Computed values

Task: estimate the DFT-PBEsol result for randomly distributed substitutional F on C sites in hexagonal WC (tungsten carbide) in P-6m2 (6% of C sites, equivalent to 2.9 per 100 total lattice sites).
Answer: typical nearest-neighbour F–F separation 5.29 Å, typical shortest F–C distance for each F atom 2.77 Å, typical shortest F–W distance for each F atom 2.21 Å, typical nearest-neighbour C–C separation 2.84 Å, typical shortest C–W distance for each C atom 2.16 Å and typical nearest-neighbour W–W separation 2.80 Å